Calculated properties

According to PET-OMat-S (machine-learned potential), Ta8Cd in I4/mmm has an E_form of 0.10 eV atom⁻¹.
According to r²SCAN, Cd3Hg3Se5Te in P3m1 (-1.5% biaxial strain in the (10-10) plane) has a lattice parameter c of 21.23 Å, a crystal density of 6.792 g/cm^3, a mean nearest-neighbour (NN) spacing of 2.665 Å, a shortest Se–neighbor distance in the first coordination shell of 2.638 Å, a distance from selenium to the furthest atom in its first coordination sphere of 2.678 Å and a relative change in the (10-10) interplanar spacing of 1.726 %.
According to PBEsol, MgGeN2 in R-3m has a directionally averaged long-wavelength refractive index of 2.510 and an extraordinary minus ordinary refractive index of -0.199.
According to PBEsol, Cu2HgPbS4 in I-42m (at 1 GPa) has a volume of 21.3 A^3/atom.